## Si–Si bond scission in SiF3-Si(SiH3)(GeH3)2 (SiGe cluster model) by aqueous F⁻, 3 further explicit waters, etchant at 1 mol/L, associative path
ωB97M-V/SMD//B3LYP-D4 results
remark: this method missed its lab check
ΔG‡ at 25 °C (maximum rise in G from the reactants or any prior minimum): 47.8 kJ mol⁻¹
log₁₀(k_TST/s⁻¹) per bond (25 °C, [etchant] = 1 M): 4.4

## amorphous SiOCN with 11% H (modelled as Si40O40N18C10H14), reaction Si-C + H2S → Si-SH + H-C of one molecule with one Si-C bond, at one 2.03 Å bond picked for a low transition state, with the attacked Si bonded to 1 O, 1 N and 2 C, and the leaving C to 4 Si at angles of 99°, 115° and 116° to the bond, at the transition state
r2SCAN+rVV10 results
remark: the glass is a bond-switching model; the highest of 2 saddles
q_Bader(attacked Si): 2.86 e
q_Bader(leaving C): -2.34 e
Bader charge of the molecule-derived S: -0.52 e
Bader charge on the transferred H atom: 0.21 e

## polar o-ZrO2 co-doped on the cation sublattice with Sc (12.5%) and W (6.25%), stress-free, one quasi-random Zr26Sc4W2O64 cell
HSE results
remark: not checked against measurements
orientationally averaged ε∞: 4.70

## reaction Al(CH3)2Cl* → Al(CH3)Cl* + CH3* on Al/Ni-terminated NiAl(110) precovered with 2.4 dmap per nm², 1.64 nm² cell, dmap: 1-dimethylamino-2-propoxide
optB88-vdW//rev-vdW-DF2 results
remark: the same calculation in rev-vdW-DF2 missed its lab check on clean surfaces' barriers; the layer has a lower arrangement that the search missed; the barrier may be too high, as the path starts above the reactants' lowest state; the layer rearranges into a higher form than its reference, and a lower one may exist; any barrier to entering the layer is left out
transition-state level on the energy profile, with the gas-phase reactant as zero: -0.36 eV

## amorphous In-Zn oxide (In:Zn = 2:1), In atom (neighbours O at 2.05, 2.14, 2.15 and 2.22 Å; nearest metal Zn at 2.91 Å; 2.17 Å from the defect) with the most spin in its sphere at an O vacancy with one H 3.1 Å away (charge 0; as H on metal; the missing O was bonded to 3 In and 1 Zn; the metals nearest to the vacant site are In at 1.8 Å, In at 2.2 Å, In at 2.2 Å, In at 3.4 Å and In at 3.5 Å)
LAK on r2SCAN geometries results
remark: a learned potential made the glass; the structure isn't a minimum in HSE06; this form is never the stable one in HSE06
s-orbital spin population in the atom's PAW sphere: 0.032 electrons
on-site p spin magnetisation within the PAW radius: 0.073 electrons
net spin of d character in the atom's projector augmented-wave sphere: 0.010 electrons

## added Sr atom in a-Si:H (H content 10 at.%), charge 0, mean over cells' lowest sites
HSE06 on r2SCAN geometries results
remark: not checked against measurements; a learned potential made the glass; the glass settled further in some cells
solution energy relative to an isolated Sr atom: -3.21 eV

## Ge(100)-(2×1), with one OH and one H on each dimer, and every OH on the same side of the row, Br atom (no bond to the surface; accepting 2 H bonds from O) of reacted HBr (split into Br (with no bond to the surface) and H (on O)), coverage 0.78 per nm²
r2SCAN on r2SCAN+rVV10 geometries results
remark: other products may be lower
Bader atomic charge q(Br) in the electronic ground state: -0.70 e
Bader charge on Br in the core-hole state, including the charge of the hole: 0.03 e
extra electrons in the adsorbate's Bader volumes with the core hole relative to the ground state (overestimate of charge transfer): 0.27

## RuH2(PF3)4(ads) on RuAl(110) with Al/Ru termination
r2SCAN+rVV10//rev-vdW-DF2 results
remark: the same calculation in rev-vdW-DF2 missed its lab check; a pose with a barely broken bond is lower; some starts fell apart, so it may be short-lived; the slab's lower magnetic state isn't used
adsorption energy (negative values indicate binding): -1.47 eV
formation energy referenced to solid Ru and gas-phase HF, PH3 and H2: -10.24 eV

## AlAs, sulfur replacing arsenic (SAs), in its lowest form at each charge
r²SCAN results
remark: not checked against measurements
relaxation volume (charge state +1, electron reservoir at the VBM): -5.5 Å^3
relaxation volume in charge state +1 with the Fermi level at the conduction band minimum: -8.7 Å^3
dE_f/dε_∥ ((001) biaxial strain, tension positive, charge state +1, EF = E_VBM): 27 meV/%
strain derivative of the defect formation energy under uniaxial tension along [110], charge state +1, Fermi level at the VBM: 13 meV/%

## (Nd, Al) co-substituted perovskite BaTiO3 (3 Nd on Ba sites and 3 Al on Ti sites per 8 formula units), one quasi-random cell, stress-free
LDA results
remark: not checked against measurements
relative energy ΔE referenced to 0.625 perovskite BaTiO3 and 0.375 perovskite NdAlO3: 201.1 meV per formula unit

## gas-phase protolysis Mo((CH3)3CN)2(N(CH3)2)2 + N2H4 → Mo((CH3)3CN)2(N(CH3)2)(NH2NH) + HN(CH3)2
ωB97M-V//ωB97X-D3(BJ) results
remark: this method missed its lab check on transition metals' reaction enthalpies
ΔrH(298 K): 2.7 kJ mol⁻¹
ΔG_rxn (100 °C, 1 bar): 1.0 kJ mol⁻¹
ΔG_rxn (200 °C, 1 bar): 0.0 kJ mol⁻¹
ΔG_rxn (300 °C, 1 bar): -1.1 kJ mol⁻¹
ΔG_rxn (400 °C, 1 bar): -2.3 kJ mol⁻¹

## short-circuited bottom SrRuO3(001) (SrO-terminated) / tetragonal P4mm PbTiO3(001) / top Al(001) capacitor, 17 cation planes thick, ending in TiO2, cubic perovskite SrRuO3 and fcc Al strained to fit the film, abrupt single-domain model, polarized away from the top interface, reached by spontaneous reversal from the opposite polarity
r2SCAN+rVV10 results
remark: not checked against measurements
average out-of-plane polar cation–anion displacement in the bulk: 0.41 Å